Computed values

near-interfacial V_O defect with one H atom added, a-HfO2 on a-SiO2, 5.5 Å into the amorphous HfO2 from interface 1 by HISS (remark: one site in one model; a lower structure may be missing; the passivant doesn't stay bonded at the defect; not checked against measurements) => binding energy Eb referenced to an isolated H atom, positive for a bound state, with the defect charge unchanged at +2 1.91 eV, energy required to remove the H atom to a free atom, with the Fermi level at the VBM of amorphous HfO2 6.41 eV, hydrogen binding energy (positive when bound, relative to the free atom) for a midgap Fermi level in amorphous HfO2 3.24 eV
C on O's site with added H near the interface of amorphous HfO2 on amorphous InGa3Zn2O8, 1.9 Å into the amorphous InGa3Zn2O8 from interface 1 by DFT-HSE06 (remark: one site in one model; includes a wider rearrangement of the stack; the passivant doesn't stay bonded at the defect; not checked against measurements) => binding energy Eb referenced to an isolated H atom, positive for a bound state, with the defect charge unchanged at +4 0.54 eV, binding energy Eb referenced to an isolated H atom, positive for a bound state, with the defect charge unchanged at +2 0.55 eV